VASP (PBEsol with hybrid band edges) run on hexagonal 4H-SiC with Al at a doping level of 10^17.75 cm⁻³ (growth conditions: 1550 °C, anion share 1) finished: log₁₀ of the valence-band hole concentration in cm⁻³ = 15.72, log₁₀ of the concentration of compensating charges in cm⁻³ = 12.69, solute supersaturation Δμ = -1.06 eV
DFT-PBE run on Rh₃AsTe₃ (Cm, No. 8) finished: ρ_calc = 8.59 g/cm³, E_compound − E_competing phases = 80 meV atom⁻¹, cohesive energy = 4.27 eV/atom, density of states at the Fermi level = 0.45 per eV per atom